Calculated properties

compound  symmetry  case  functional  cleaving energy [J/m²]
alpha-tin monoxide  #129  two-dimensional crystal, 4-layer  PBE+D3(BJ)  0.6
Mo2S3Se  P21/m  sheet, 2 layers  PET-MAD-S 1.6+D3(BJ) (machine-learned potential)  0.4